Computed values

crystal & system & method & remark & reaction enthalpy at 298 K [eV] \\
\hline
reaction MoBr4(g) + SiH4(g) → Mo(s) + SiBr4(g) + 2 H2(g) & - & CCSD(T) with measured sublimation enthalpies & - & -3.12 \\
reaction Ru(CH2CHCH2)2(cod)(g) + 7 N2H4(g) → Ru(s) + 14 HCN(g) + 18 H2(g) & cod: 1,5-cyclooctadiene & ωB97M-V with measured sublimation enthalpies & this method missed its lab check & 11.56 \\
reaction RhF6(g) + 2 (CH3)2NNH2(g) → Rh(s) + 2 CH3NCH2(g) + N2(g) + 6 HF(g) & - & ωB97M(2) with measured sublimation enthalpies & the same calculation in ωB97M-V missed its lab check & -9.61 \\